{"formula": "NbWCu2Al4", "sg": "C222", "case": "C222 site ordering", "xc": "HSE06", "calculated band gap Eg [eV]": 0.00}
{"formula": "indium tantalate", "sg": "Cmc21", "xc": "r2SCAN+rVV10", "calculated band gap Eg [eV]": 2.85}
{"formula": "SiC2N4", "sg": "Pn-3m", "case": "(001) biaxial strain, ε = +1%", "xc": "mBJ", "calculated band gap Eg [eV]": 5.87}
{"formula": "Mn4P3", "sg": "C2/m", "case": "at p = 12 GPa", "xc": "HSE06", "calculated band gap Eg [eV]": 0.00}
{"formula": "Co5Si", "sg": "Cmmm", "case": "same cell size and shape as Co5Ge", "xc": "PBEsol", "calculated band gap Eg [eV]": 0.00}
{"formula": "CoAg3C6N6", "sg": "P-31m", "xc": "HSE06", "calculated band gap Eg [eV]": 4.81}
{"formula": "SrPt4Sb6", "sg": "C2/c", "xc": "HSE06", "remark": "doubtful: the gap is so narrow that the bands may be crossed or inverted", "calculated band gap Eg [eV]": 0.14}
{"formula": "ScPdSn2", "sg": "P4/nmm", "case": "same cell size and shape as GdPdSn2", "xc": "LDA (VWN)", "calculated band gap Eg [eV]": 0.00}
{"formula": "Ta2Se3", "sg": "P21/m", "case": "(100) biaxial strain, ε = +0.75%", "xc": "HSE06", "calculated band gap Eg [eV]": 0.00}
{"formula": "LiVOsSn", "sg": "F-43m", "xc": "r2SCANh", "calculated band gap Eg [eV]": 0.97}
{"formula": "CoPt2Ni9", "sg": "P4/mmm", "case": "-1.6% uniaxial strain along [100]", "xc": "PBEsol", "calculated band gap Eg [eV]": 0.00}
{"formula": "SrYAuS3", "sg": "C2/m", "xc": "revM11", "calculated band gap Eg [eV]": 5.82}
{"formula": "InBi4Se7", "sg": "P-3m1", "case": "+2% biaxial strain parallel to (0001), zero out-of-plane strain", "xc": "LDA", "calculated band gap Eg [eV]": 0.00}
{"formula": "ordered In0.8Al0.2As", "sg": "Cm", "case": "(100) biaxial strain, ε = +0.75%", "xc": "PBEsol", "calculated band gap Eg [eV]": 0.00}
{"formula": "TiTa2WS8", "sg": "P2/m", "xc": "HSE06+D3(BJ)", "calculated band gap Eg [eV]": 0.00}
{"formula": "ordered GaP0.875Sb0.125", "sg": "I-42m", "case": "(001) biaxial strain, ε = -1.6%", "xc": "HSE06", "calculated band gap Eg [eV]": 1.77}
{"formula": "LaNi", "sg": "Cmcm", "case": "+1% biaxial strain in the (001) plane", "xc": "HSE06", "calculated band gap Eg [eV]": 0.00, "measured": "unstrained LaNi (Cmcm): band gap 0 eV (a metal, no gap)"}
{"formula": "Cr3C2", "sg": "Cmcm", "case": "+3% biaxial strain in the (001) plane", "xc": "HSE06", "calculated band gap Eg [eV]": 0.00, "measured": "unstrained Cr3C2 (Pnma): band gap 0 eV (metallic, no gap)"}
{"formula": "Pb6SSe4Te", "sg": "P3m1", "xc": "LAK", "calculated band gap Eg [eV]": 0.99}
{"formula": "Be2Cd3SSe4", "sg": "I-4m2", "xc": "HSE06", "calculated band gap Eg [eV]": 2.00}
{"formula": "ScGe2SbTe5", "sg": "P3m1", "case": "at p = 2 GPa", "xc": "r2SCAN", "calculated band gap Eg [eV]": 0.26}
{"formula": "Zn2InSb2", "sg": "I4/mmm", "xc": "sX-LDA", "calculated band gap Eg [eV]": 0.00}
{"formula": "Pt10NiPd", "sg": "Cm", "xc": "HSE06", "calculated band gap Eg [eV]": 0.00}
{"formula": "KNaNb2O6", "sg": "Cm", "xc": "revPBE0", "calculated band gap Eg [eV]": 3.98}
{"formula": "Ru8Co", "sg": "I4/mmm", "xc": "PBEsol+DMFT", "calculated band gap Eg [eV]": 0.00}
{"formula": "Sn3Cd4SeTe6", "sg": "C2/m", "xc": "HSE06", "calculated band gap Eg [eV]": 0.00}
{"formula": "ordered Ge0.875Si0.125", "sg": "P-4m2", "case": "+1% [100] uniaxial strain", "xc": "HSE03", "calculated band gap Eg [eV]": 0.60}
{"formula": "Ca2LaScCu2Se6", "sg": "Pm", "xc": "PBEsol", "calculated band gap Eg [eV]": 0.42}
{"formula": "gallium(III) sulfide", "sg": "R-3m", "xc": "r2SCAN+rVV10", "calculated band gap Eg [eV]": 0.50, "measured": "Ga2S3 (Cc): band gap 3.2 eV"}
{"formula": "Ba3Sr3Pb2SbGe3", "sg": "C2", "case": "(010) biaxial strain, ε = +2%", "xc": "HSE06", "calculated band gap Eg [eV]": 0.00}
{"formula": "tetragonal CHN", "sg": "I4mm", "xc": "HSE06+D3", "calculated band gap Eg [eV]": 8.32}
{"formula": "Fe3PtPdNi7", "sg": "Pmmm", "case": "+3.6% shear strain between [010] and [001]", "xc": "PBEsol+DMFT", "calculated band gap Eg [eV]": 0.00}